Relaxed structures from a DFT study of interstitial B at the C core of the 90° Shockley partial in SiC (F-43m)

They can include metastable forms and reference structures, such as a clean host or a free molecule. Learned potentials proposed many of the starting structures, and made any amorphous part.

The defect in the dipole's cell (BC288Si288, net moment 0.9 μB), relaxed in r2SCAN:
577
Lattice="15.0888 -15.1411 0.0158 16.9147 15.1411 -0.0209 0 0 12.3218" pbc="T T T"
C 15.717 -12.928 0.018
Si 17.467 -12.285 0.017
C 12.06 -10.412 0.017
C 17.397 -10.4 0.01
Si 13.843 -9.774 0.015
C 8.444 -7.888 0.022
C 13.822 -7.883 0.009
Si 15.606 -7.253 0.007
Si 10.241 -7.241 0.008
C 15.637 -5.366 0.004
Si 22.665 -4.815 0.011
Si 6.605 -4.697 0.015
C 22.679 -2.949 0.008
C 27.85 -2.902 0.011
C 6.53 -2.805 0.01
Si 2.885 -2.197 0.017
C 2.63 -0.309 0.039
C 14.288 -0.314 -0.001
Si 0.832 0.323 0.013
Si 6.059 0.361 0.02
C 27.28 2.163 0.016
Si 23.532 2.757 0.044
Si 29.064 2.843 0.006
Si 12.826 2.9 -0.003
C 18.156 4.733 -0.003
C 23.552 4.678 0.024
C 12.869 4.769 0.002
Si 25.353 5.329 0.009
Si 14.632 5.378 -0.001
Si 19.951 5.352 0.001
C 9.34 7.247 -0.008
C 14.638 7.259 0.003
C 19.97 7.252 0.002
Si 11.103 7.859 0.013
Si 16.404 7.887 0
Si 21.758 7.886 0.008
C 11.078 9.732 0.037
C 16.367 9.777 -0.001
C 21.735 9.788 0
Si 12.83 10.356 0.003
Si 18.135 10.408 -0.003
C 18.039 12.298 -0.008
Si 14.49 12.909 -0.011
Si 24.409 -2.385 0.099
Si 10.915 0.5 0.137
C 24.531 -0.52 0.286
B 25.698 -0.395 1.057
Si 8.819 0.505 1.167
C 20.035 -10.366 1.531
C 16.488 -7.886 1.547
C 21.777 -7.878 1.534
Si 18.256 -7.253 1.543
Si 23.548 -7.288 1.545
C 12.962 -5.354 1.548
C 18.279 -5.374 1.541
C 23.542 -5.433 1.549
Si 20.047 -4.762 1.54
Si 9.368 -4.663 1.511
Si 14.765 -4.729 1.545
C 20.116 -2.88 1.535
C 14.87 -2.839 1.545
C 9.41 -2.735 1.45
Si 21.876 -2.291 1.548
Si 11.336 -2.152 1.525
Si 16.682 -2.206 1.534
C 22.053 -0.394 1.503
C 16.923 -0.32 1.52
Si 18.739 0.308 1.489
Si 30.22 0.318 1.54
C 3.268 2.228 1.539
C 13.648 2.222 1.537
C 18.959 2.196 1.522
C 8.452 2.321 1.466
Si 15.426 2.85 1.536
Si 20.789 2.801 1.524
Si 4.99 2.905 1.519
Si 10.204 2.948 1.523
C 15.497 4.739 1.538
C 20.849 4.706 1.538
C 26.25 4.655 1.548
C 10.222 4.8 1.535
Si 6.701 5.404 1.506
Si 11.991 5.385 1.54
Si 17.277 5.368 1.537
C 22.669 7.249 1.549
C 11.989 7.253 1.55
C 17.293 7.26 1.54
Si 13.751 7.874 1.544
Si 19.074 7.89 1.54
C 13.717 9.755 1.547
C 19.045 9.787 1.539
Si 15.471 10.396 1.541
Si 20.826 10.429 1.539
C 15.381 12.286 1.535
Si 17.126 12.93 1.533
C 16.917 14.822 1.53
C 13.066 -12.933 1.561
Si 14.83 -12.291 1.56
C 14.744 -10.405 1.555
Si 11.138 -9.801 1.56
Si 16.511 -9.77 1.551
C 11.13 -7.889 1.551
Si 12.93 -7.252 1.551
Si 7.546 -7.233 1.562
C 7.551 -5.301 1.551
Si 25.288 -4.812 1.609
C 3.831 -2.814 1.561
Si 27.026 -2.367 1.586
Si 5.618 -2.146 1.572
C 27.009 -0.454 1.554
C 5.346 -0.257 1.617
C 11.755 -0.299 1.587
Si 3.495 0.343 1.571
Si 13.498 0.329 1.555
C 24.375 2.091 1.641
Si 26.294 2.723 1.572
Si 22.653 5.327 1.564
C 25.26 -2.922 1.671
Si 23.736 0.282 1.875
C 9.094 -0.277 2.893
Si 8.604 -2.105 3.023
Si 21.268 0.264 3.038
Si 7.584 2.949 3.015
C 7.584 4.804 3.041
C 15.725 -12.926 3.101
Si 17.475 -12.284 3.099
C 12.063 -10.412 3.098
C 17.4 -10.402 3.09
Si 13.845 -9.773 3.094
Si 19.154 -9.759 3.082
C 8.444 -7.888 3.099
C 13.825 -7.885 3.089
C 19.131 -7.888 3.081
Si 15.607 -7.253 3.086
Si 20.894 -7.273 3.077
Si 10.238 -7.23 3.088
C 15.638 -5.367 3.084
C 20.898 -5.416 3.078
C 10.256 -5.305 3.073
Si 22.661 -4.845 3.084
Si 12.078 -4.704 3.088
Si 17.42 -4.736 3.081
Si 6.656 -4.639 3.096
C 22.666 -3.018 3.075
C 17.516 -2.851 3.077
C 27.877 -2.91 3.127
C 12.16 -2.806 3.095
C 6.649 -2.672 3.095
Si 2.879 -2.199 3.096
Si 14.017 -2.191 3.088
Si 19.296 -2.229 3.074
C 2.64 -0.307 3.096
C 14.29 -0.309 3.108
C 19.499 -0.34 3.06
C 29.411 -0.327 3.093
Si 0.847 0.324 3.088
Si 10.867 0.348 3.089
Si 16.093 0.322 3.08
Si 27.627 0.306 3.121
C 21.653 2.15 3.089
C 11.017 2.24 3.058
C 16.284 2.212 3.073
C 27.285 2.171 3.094
C 5.828 2.352 3.071
Si 18.083 2.84 3.067
Si 29.067 2.843 3.08
Si 12.792 2.856 3.072
C 12.848 4.74 3.078
C 18.16 4.736 3.074
C 23.55 4.679 3.124
Si 25.355 5.328 3.093
Si 9.346 5.403 3.07
Si 14.621 5.363 3.078
Si 19.956 5.357 3.077
C 14.631 7.248 3.082
C 9.34 7.259 3.076
C 19.979 7.264 3.079
Si 11.107 7.858 3.093
Si 16.4 7.882 3.08
Si 21.773 7.903 3.085
C 11.09 9.723 3.114
C 16.365 9.772 3.081
C 21.766 9.827 3.078
Si 12.84 10.35 3.102
Si 18.132 10.405 3.079
C 18.035 12.296 3.075
Si 14.505 12.917 3.086
Si 6.023 0.501 3.219
Si 23.531 2.764 3.183
Si 24.339 -2.333 3.253
C 23.819 -0.502 3.712
Si 8.114 0.511 4.252
C 22.281 -0.504 4.396
C 8.442 2.322 4.55
C 13.061 -12.932 4.646
Si 14.828 -12.292 4.643
C 14.743 -10.405 4.636
C 20.034 -10.362 4.631
Si 11.155 -9.774 4.639
Si 16.511 -9.77 4.631
C 11.141 -7.872 4.628
C 16.489 -7.886 4.627
C 21.779 -7.878 4.617
Si 18.257 -7.253 4.622
Si 23.547 -7.281 4.632
Si 7.545 -7.233 4.64
Si 12.935 -7.245 4.628
C 12.967 -5.353 4.623
C 18.281 -5.376 4.62
C 23.543 -5.424 4.635
C 7.551 -5.303 4.636
Si 20.051 -4.767 4.617
Si 9.366 -4.664 4.625
Si 14.768 -4.729 4.624
C 20.123 -2.894 4.612
C 3.814 -2.833 4.631
C 14.874 -2.843 4.622
C 9.403 -2.736 4.62
Si 21.89 -2.331 4.601
Si 26.97 -2.271 4.644
Si 16.681 -2.205 4.617
Si 5.583 -2.147 4.633
C 26.77 -0.378 4.574
C 16.917 -0.319 4.619
Si 13.433 0.34 4.644
Si 18.707 0.317 4.602
Si 30.234 0.318 4.63
C 3.261 2.229 4.63
C 13.636 2.224 4.617
C 18.943 2.206 4.61
Si 15.423 2.847 4.612
Si 20.767 2.823 4.614
Si 4.986 2.91 4.624
Si 10.198 2.903 4.596
C 15.495 4.737 4.617
C 20.84 4.722 4.621
C 26.286 4.714 4.628
C 10.218 4.771 4.605
Si 22.646 5.342 4.645
Si 6.702 5.402 4.592
Si 11.986 5.374 4.62
Si 17.276 5.365 4.616
C 11.987 7.245 4.629
C 17.292 7.257 4.619
C 22.666 7.258 4.629
Si 13.752 7.865 4.626
Si 19.073 7.885 4.62
C 13.724 9.741 4.633
C 19.041 9.78 4.618
Si 15.473 10.392 4.625
Si 20.821 10.42 4.618
C 15.389 12.282 4.624
Si 17.132 12.93 4.621
C 16.94 14.824 4.619
Si 25.297 -4.817 4.673
C 25.278 -2.959 4.718
Si 11.294 -2.154 4.651
C 5.173 -0.284 4.687
C 11.573 -0.268 4.693
Si 3.433 0.335 4.656
C 24.568 2.146 4.728
Si 26.353 2.817 4.652
Si 25.001 0.269 4.925
C 7.832 -0.284 5.962
Si 21.479 0.265 6.028
Si 19.318 -2.22 6.143
Si 8.325 -2.138 6.096
C 19.611 -0.337 6.09
Si 16.079 0.324 6.149
Si 27.579 0.266 6.119
C 21.685 2.161 6.124
C 5.88 2.256 6.148
Si 18.075 2.845 6.15
Si 7.593 2.935 6.103
C 7.582 4.791 6.126
Si 9.347 5.388 6.144
C 15.722 -12.926 6.186
Si 17.47 -12.282 6.181
C 12.059 -10.413 6.179
C 17.4 -10.396 6.172
Si 13.842 -9.774 6.177
Si 19.152 -9.741 6.164
C 8.443 -7.882 6.181
C 13.823 -7.883 6.17
C 19.137 -7.869 6.162
Si 15.607 -7.252 6.168
Si 20.905 -7.254 6.158
Si 10.241 -7.239 6.168
C 15.639 -5.365 6.165
C 20.923 -5.381 6.16
C 10.27 -5.329 6.154
Si 22.693 -4.787 6.174
Si 6.605 -4.696 6.175
Si 12.088 -4.714 6.163
Si 17.423 -4.733 6.16
C 22.747 -2.902 6.169
C 27.851 -2.914 6.177
C 6.53 -2.805 6.171
C 12.19 -2.824 6.161
C 17.525 -2.846 6.155
Si 2.888 -2.197 6.183
Si 14.025 -2.197 6.161
C 2.638 -0.309 6.209
C 14.284 -0.313 6.162
C 29.378 -0.337 6.153
Si 0.844 0.323 6.191
Si 6.061 0.361 6.182
C 16.276 2.213 6.155
C 27.277 2.159 6.181
C 11.073 2.347 6.151
Si 23.538 2.762 6.211
Si 29.056 2.835 6.17
Si 12.826 2.9 6.157
C 18.154 4.736 6.158
C 23.55 4.684 6.183
C 12.868 4.769 6.161
Si 25.352 5.335 6.169
Si 14.632 5.378 6.161
Si 19.949 5.356 6.162
C 9.341 7.244 6.152
C 14.638 7.257 6.166
C 19.969 7.254 6.162
Si 11.104 7.854 6.173
Si 16.405 7.886 6.162
Si 21.758 7.888 6.167
C 11.081 9.72 6.196
C 16.369 9.774 6.165
C 21.735 9.789 6.16
Si 12.83 10.355 6.169
Si 18.136 10.406 6.161
C 18.042 12.296 6.161
Si 14.481 12.908 6.16
Si 24.515 -2.322 6.312
Si 10.915 0.5 6.298
C 25.05 -0.499 6.737
Si 8.819 0.505 7.328
C 26.581 -0.493 7.497
C 9.41 -2.734 7.612
C 22.139 -0.381 7.612
Si 18.743 0.312 7.649
C 8.452 2.32 7.627
C 13.061 -12.935 7.723
Si 14.824 -12.293 7.722
C 14.742 -10.406 7.716
C 20.035 -10.367 7.692
Si 11.133 -9.801 7.718
Si 16.51 -9.769 7.712
C 11.129 -7.888 7.712
C 16.49 -7.885 7.707
C 21.775 -7.882 7.695
Si 12.929 -7.252 7.712
Si 23.545 -7.295 7.704
Si 7.546 -7.23 7.722
Si 18.259 -7.25 7.703
C 12.962 -5.354 7.709
C 18.285 -5.37 7.7
C 23.539 -5.447 7.709
C 7.551 -5.299 7.712
Si 20.056 -4.754 7.698
Si 9.368 -4.662 7.672
Si 14.766 -4.729 7.705
C 20.135 -2.87 7.687
C 3.834 -2.815 7.724
C 14.87 -2.838 7.705
Si 21.903 -2.272 7.692
Si 26.96 -2.329 7.719
Si 11.336 -2.151 7.687
Si 16.683 -2.204 7.694
Si 5.62 -2.146 7.735
C 11.755 -0.299 7.749
C 16.925 -0.318 7.681
Si 3.501 0.343 7.736
Si 13.497 0.329 7.718
Si 30.186 0.313 7.697
C 3.27 2.228 7.702
C 13.647 2.223 7.699
C 18.957 2.201 7.682
Si 26.267 2.73 7.717
Si 20.787 2.807 7.683
Si 4.991 2.905 7.681
Si 10.204 2.947 7.684
Si 15.425 2.85 7.698
C 15.497 4.739 7.7
C 20.847 4.711 7.698
C 26.245 4.665 7.704
C 10.222 4.797 7.695
Si 22.652 5.333 7.722
Si 6.7 5.402 7.667
Si 11.991 5.383 7.701
Si 17.277 5.368 7.699
C 11.989 7.248 7.712
C 17.294 7.26 7.702
C 22.668 7.253 7.709
Si 13.749 7.874 7.707
Si 19.075 7.889 7.703
C 13.714 9.754 7.713
C 19.047 9.785 7.702
Si 15.467 10.394 7.704
Si 20.828 10.428 7.701
C 15.375 12.281 7.7
Si 17.118 12.929 7.697
C 16.899 14.821 7.697
Si 25.286 -4.842 7.773
C 5.351 -0.258 7.78
C 24.376 2.109 7.798
C 25.259 -2.998 7.853
Si 23.884 0.237 7.964
C 9.094 -0.277 9.055
Si 27.403 0.267 9.148
Si 19.152 -9.76 9.243
C 13.822 -7.888 9.25
C 19.129 -7.889 9.242
Si 15.605 -7.255 9.246
Si 20.891 -7.276 9.237
Si 10.237 -7.23 9.248
C 15.638 -5.368 9.243
C 20.894 -5.419 9.238
C 10.256 -5.305 9.234
Si 22.657 -4.852 9.239
Si 12.078 -4.704 9.248
Si 17.421 -4.735 9.239
C 22.661 -3.026 9.227
C 17.521 -2.849 9.233
Si 14.018 -2.191 9.249
Si 19.305 -2.224 9.224
Si 8.604 -2.106 9.185
C 19.531 -0.336 9.204
C 29.281 -0.335 9.196
Si 0.842 0.324 9.242
Si 16.095 0.323 9.241
Si 21.32 0.266 9.153
C 11.017 2.24 9.219
C 16.284 2.212 9.234
C 21.654 2.156 9.244
C 27.245 2.162 9.234
C 5.828 2.351 9.233
Si 18.084 2.841 9.228
Si 29.039 2.823 9.231
Si 7.584 2.947 9.176
Si 12.792 2.856 9.234
C 12.848 4.74 9.241
C 18.161 4.736 9.236
C 7.583 4.802 9.202
Si 25.351 5.33 9.249
Si 9.345 5.399 9.231
Si 14.621 5.364 9.24
Si 19.957 5.357 9.24
C 14.631 7.248 9.245
C 9.338 7.253 9.237
C 19.98 7.263 9.241
Si 16.4 7.881 9.242
Si 21.773 7.903 9.247
C 16.364 9.77 9.242
C 21.767 9.826 9.241
Si 18.131 10.404 9.24
C 18.034 12.294 9.234
Si 14.466 12.916 9.23
C 15.723 -12.927 9.26
Si 17.474 -12.285 9.26
C 12.052 -10.423 9.257
C 17.398 -10.403 9.251
Si 13.837 -9.78 9.253
C 8.443 -7.885 9.26
Si 6.657 -4.64 9.258
C 27.839 -2.894 9.275
C 12.16 -2.806 9.256
C 6.65 -2.672 9.258
Si 2.877 -2.2 9.257
C 2.638 -0.308 9.256
C 14.291 -0.308 9.269
Si 10.867 0.348 9.251
Si 23.518 2.771 9.318
C 23.545 4.686 9.281
Si 11.106 7.848 9.257
C 11.086 9.704 9.281
Si 12.824 10.361 9.256
Si 24.337 -2.35 9.38
Si 6.025 0.501 9.382
C 23.819 -0.519 9.763
Si 8.114 0.511 10.415
C 22.289 -0.515 10.526
Si 21.877 -2.341 10.744
Si 30.187 0.315 10.737
C 8.443 2.322 10.711
C 13.046 -12.937 10.794
Si 14.82 -12.296 10.797
C 14.738 -10.409 10.795
C 20.032 -10.365 10.792
Si 11.152 -9.778 10.796
Si 16.507 -9.773 10.791
C 11.139 -7.875 10.788
C 16.485 -7.889 10.787
C 21.775 -7.882 10.778
Si 18.253 -7.256 10.782
Si 23.543 -7.287 10.791
Si 7.545 -7.234 10.802
Si 12.934 -7.247 10.788
C 12.967 -5.354 10.783
C 18.276 -5.379 10.78
C 23.533 -5.431 10.796
C 7.552 -5.305 10.798
Si 20.044 -4.772 10.775
Si 25.288 -4.828 10.829
Si 9.366 -4.665 10.786
Si 14.769 -4.73 10.784
C 20.113 -2.896 10.767
C 3.814 -2.834 10.79
C 14.877 -2.843 10.781
C 9.403 -2.737 10.782
Si 26.94 -2.265 10.802
Si 11.294 -2.154 10.812
Si 16.685 -2.205 10.775
Si 5.583 -2.147 10.794
C 26.707 -0.362 10.756
C 5.172 -0.284 10.847
C 16.928 -0.32 10.775
Si 3.432 0.334 10.814
Si 13.434 0.34 10.805
Si 18.724 0.313 10.751
C 3.261 2.228 10.789
C 13.637 2.224 10.778
C 18.947 2.204 10.771
Si 15.424 2.847 10.774
Si 20.769 2.817 10.771
Si 26.341 2.814 10.797
Si 4.985 2.909 10.784
Si 10.199 2.903 10.758
C 15.495 4.737 10.779
C 20.842 4.718 10.784
C 26.281 4.71 10.788
C 10.218 4.771 10.767
Si 22.646 5.341 10.804
Si 6.7 5.399 10.752
Si 11.986 5.373 10.783
Si 17.277 5.364 10.777
C 11.987 7.243 10.795
C 17.292 7.256 10.781
C 22.666 7.257 10.792
Si 13.749 7.869 10.786
Si 19.073 7.884 10.782
C 13.717 9.748 10.789
C 19.042 9.779 10.779
Si 15.468 10.395 10.78
Si 20.821 10.419 10.779
C 15.377 12.287 10.771
Si 17.122 12.93 10.77
C 16.91 14.823 10.753
C 25.251 -2.966 10.873
C 11.573 -0.268 10.854
C 24.548 2.156 10.869
Si 24.897 0.293 10.96
C 7.831 -0.284 12.124
C 19.611 -0.343 12.249
Si 21.478 0.253 12.187
Si 27.651 0.306 12.227
Si 19.149 -9.745 12.324
C 19.13 -7.876 12.323
Si 20.896 -7.265 12.318
C 20.903 -5.398 12.321
C 10.27 -5.331 12.315
Si 12.088 -4.715 12.324
Si 17.42 -4.736 12.321
C 12.191 -2.825 12.321
C 17.523 -2.848 12.316
Si 14.027 -2.198 12.321
Si 19.314 -2.225 12.302
Si 8.325 -2.139 12.257
C 29.409 -0.335 12.296
Si 16.084 0.322 12.307
C 21.687 2.15 12.287
C 16.278 2.212 12.315
C 5.879 2.256 12.308
C 11.073 2.348 12.313
Si 18.078 2.841 12.31
Si 7.593 2.935 12.264
C 7.582 4.792 12.287
Si 9.347 5.389 12.305
